| Compound | Space group | Functional | Result |
|---|---|---|---|
| YbAsS | Pnma | r2SCAN | plasma frequency 0.95 eV; rms Fermi velocity 0.69 ×10⁵ m/s; resistivity times mean free path 48.6 ×10⁻¹⁶ Ω m²; lowest plasma frequency 0.28 eV; highest plasma frequency 1.39 eV; resistivity times mean free path along best axis 26.4 ×10⁻¹⁶ Ω m² |
| NbNi3 | Pmmn, no. 59 | r2SCAN | mean Bader charge (Nb) 1.28 e; mean Bader charge (Ni) -0.43 e |